| compound | system | theory | remark | result |
|---|---|---|---|---|
| clean Ru(0001) surface | RuO4 adsorbed on a full inhibitor layer of acetic acid (bound by AcOH → C2H3O2* + ½ H2; 7.6 per nm²), less one molecule per cell,, 1.57 nm² supercell | transition-state theory on optB88-vdW//r2SCAN+rVV10 | not checked against measurements; its electronic state is in doubt; with estimated vibrations | Arrhenius activation energy of molecular desorption (250 °C) 3.57 eV; log10 of the rate constant of molecular desorption in s⁻¹ (150 °C) -24.8; log10 of the rate constant of molecular desorption in s⁻¹ (250 °C) -16.7; log10 of the rate constant of molecular desorption in s⁻¹ (350 °C) -11.2 |
| a-SiO<sub>2</sub> (4.1 OH/nm²) | RuO4 adsorbed on a full inhibitor layer of HCOOH (bound by HCOOH + OH* → CHO2* + H2O; 4.1 per nm²), 1.45 nm² supercell | transition-state theory on HSE06-D3(BJ)//r2SCAN+rVV10 | not checked against measurements; one patch of a glass that a learned potential made; the slab has a lower form; with estimated vibrations | Arrhenius activation energy of molecular desorption (250 °C) 0.58 eV; log10 of the rate constant of molecular desorption in s⁻¹ (150 °C) 8.4; log10 of the rate constant of molecular desorption in s⁻¹ (250 °C) 9.8; log10 of the rate constant of molecular desorption in s⁻¹ (350 °C) 10.7 |
| a-HfO<sub>2</sub> (6.7 OH/nm²) | aniline adsorbed, 1.19 nm² supercell | transition-state theory on rev-vdW-DF2//r2SCAN+rVV10 | not checked against measurements; one patch of a glass that a learned potential made | Arrhenius activation energy of molecular desorption (250 °C) 1.06 eV; log10 of the rate constant of molecular desorption in s⁻¹ (150 °C) 5.7; log10 of the rate constant of molecular desorption in s⁻¹ (250 °C) 8.1; log10 of the rate constant of molecular desorption in s⁻¹ (350 °C) 9.7; log10 of the rate constant of molecular desorption in s⁻¹ (450 °C) 10.9 |
| amorphous Si<sub>3</sub>N<sub>4</sub> surface with 4.3 NH<sub>2</sub> nm⁻² and 4.3 NH nm⁻² | (cyclopentadienyl)tris(dimethylamido)zirconium adsorbed, 1.16 nm² supercell | transition-state theory on r2SCAN+rVV10 | not checked against measurements; one patch of a glass that a learned potential made; the slab has a lower form | Arrhenius activation energy of molecular desorption (250 °C) 0.98 eV; log10 of the prefactor of molecular desorption in s⁻¹ (250 °C) 19.1; log10 of the rate constant of molecular desorption in s⁻¹ (150 °C) 7.3; log10 of the rate constant of molecular desorption in s⁻¹ (250 °C) 9.6; log10 of the rate constant of molecular desorption in s⁻¹ (350 °C) 11.1; log10 of the rate constant of molecular desorption in s⁻¹ (450 °C) 12.2 |
| a-Al<sub>2</sub>O<sub>3</sub> (7.2 OH/nm²) | dichlorodimethylsilane adsorbed, 1.11 nm² supercell | transition-state theory on HSE06-D3(BJ)//r2SCAN+rVV10 | not checked against measurements; one patch of a glass that a learned potential made; the slab has a lower form | Arrhenius activation energy of molecular desorption (250 °C) 0.89 eV; log10 of the rate constant of molecular desorption in s⁻¹ (150 °C) 7.2; log10 of the rate constant of molecular desorption in s⁻¹ (250 °C) 9.3; log10 of the rate constant of molecular desorption in s⁻¹ (350 °C) 10.6; log10 of the rate constant of molecular desorption in s⁻¹ (450 °C) 11.6 |
| clean W(110) surface | HfCl4 adsorbed on a full inhibitor layer of trimethoxy(propyl)silane (bound by Si(nPr)(OMe)3 → SiC5H13O2* + CH2O* + ½ H2; 2.0 per nm²), less one molecule per cell,, 1.48 nm² supercell | transition-state theory on optB88-vdW//r2SCAN+rVV10 | not checked against measurements; the reference layer relaxed to a lower form; with estimated vibrations | Arrhenius activation energy of molecular desorption (250 °C) 2.33 eV; log10 of the rate constant of molecular desorption in s⁻¹ (150 °C) -9.4; log10 of the rate constant of molecular desorption in s⁻¹ (250 °C) -4.1; log10 of the rate constant of molecular desorption in s⁻¹ (350 °C) -0.5 |